{"compound": "Zn2MnSbO6", "space_group": "#1", "system": "T/K = 300", "method": "r2SCAN+U", "lattice thermal conductivity within one 100 nm grain (a) [W/(m K)]": 4.1, "lattice thermal conductivity within one 100 nm grain (b) [W/(m K)]": 3.8, "lattice thermal conductivity within one 100 nm grain (c) [W/(m K)]": 3.9}
{"compound": "CoMnSc2O6", "space_group": "#14", "system": "T/K = 300", "method": "r2SCAN+U", "lattice thermal conductivity within one 100 nm grain (a) [W/(m K)]": 3.6, "lattice thermal conductivity within one 100 nm grain (b) [W/(m K)]": 3.7, "lattice thermal conductivity within one 100 nm grain (c) [W/(m K)]": 3.0}
{"compound": "hexagonal diyttrium dioxide sulfide", "system": "T/K = 600", "method": "r²SCAN", "lattice thermal conductivity within one 100 nm grain (a) [W/(m K)]": 5.9, "lattice thermal conductivity within one 100 nm grain (b) [W/(m K)]": 5.9, "lattice thermal conductivity within one 100 nm grain (c) [W/(m K)]": 3.5}
{"compound": "Cu2SiSe3", "space_group": "#36", "system": "T/K = 600", "method": "r²SCAN", "lattice thermal conductivity within one 100 nm grain (a) [W/(m K)]": 1.1, "lattice thermal conductivity within one 100 nm grain (b) [W/(m K)]": 1.1, "lattice thermal conductivity within one 100 nm grain (c) [W/(m K)]": 1.2}
{"compound": "Zn3Al2S6", "space_group": "#146", "system": "T/K = 300", "method": "r²SCAN", "lattice thermal conductivity within one 100 nm grain (a) [W/(m K)]": 4.4, "lattice thermal conductivity within one 100 nm grain (b) [W/(m K)]": 4.4, "lattice thermal conductivity within one 100 nm grain (c) [W/(m K)]": 3.7}
{"compound": "Sr3Ga3Ge2TaO14", "space_group": "P321", "system": "at 600 K", "method": "r²SCAN", "lattice thermal conductivity within one 100 nm grain (a) [W/(m K)]": 1.0, "lattice thermal conductivity within one 100 nm grain (b) [W/(m K)]": 1.0, "lattice thermal conductivity within one 100 nm grain (c) [W/(m K)]": 1.2}
{"compound": "BaFe2(P2O7)2", "space_group": "#2", "system": "T/K = 300", "method": "r2SCAN+U", "lattice thermal conductivity within one 100 nm grain (a) [W/(m K)]": 2.5, "lattice thermal conductivity within one 100 nm grain (b) [W/(m K)]": 2.4, "lattice thermal conductivity within one 100 nm grain (c) [W/(m K)]": 2.1}
{"compound": "LiRaYS3", "space_group": "#63", "system": "T/K = 300", "method": "r²SCAN", "lattice thermal conductivity within one 100 nm grain (a) [W/(m K)]": 2.8, "lattice thermal conductivity within one 100 nm grain (b) [W/(m K)]": 0.96, "lattice thermal conductivity within one 100 nm grain (c) [W/(m K)]": 2.2}
{"compound": "Yb3P6O6N8", "space_group": "#147", "system": "T/K = 300", "method": "r²SCAN", "lattice thermal conductivity within one 100 nm grain (a) [W/(m K)]": 1.8, "lattice thermal conductivity within one 100 nm grain (b) [W/(m K)]": 1.8, "lattice thermal conductivity within one 100 nm grain (c) [W/(m K)]": 0.61}
{"compound": "BaTeS3", "space_group": "#62", "system": "T/K = 300", "method": "r2SCAN+rVV10", "lattice thermal conductivity within one 100 nm grain (a) [W/(m K)]": 0.67, "lattice thermal conductivity within one 100 nm grain (b) [W/(m K)]": 0.67, "lattice thermal conductivity within one 100 nm grain (c) [W/(m K)]": 0.59}
{"compound": "Sr3SeS2", "space_group": "#164", "system": "T/K = 600", "method": "r2SCAN+rVV10", "lattice thermal conductivity within one 100 nm grain (a) [W/(m K)]": 2.9, "lattice thermal conductivity within one 100 nm grain (b) [W/(m K)]": 2.9, "lattice thermal conductivity within one 100 nm grain (c) [W/(m K)]": 2.6}
{"compound": "AgGaTeS", "space_group": "Cc", "system": "at 300 K", "method": "r2SCAN+rVV10", "lattice thermal conductivity within one 100 nm grain (a) [W/(m K)]": 0.64, "lattice thermal conductivity within one 100 nm grain (b) [W/(m K)]": 0.62, "lattice thermal conductivity within one 100 nm grain (c) [W/(m K)]": 0.80}